First-principles data

We ran HSE12s on ordered PbSnTe0.5S1.5 (space group P4/mmm) (remark: doubtful: it includes the strain energy of another functional's geometry) and found that its alloy formation enthalpy from the P4/mmm parent compounds PbSnS2 and PbSnTe2 is 75.05 meV/atom.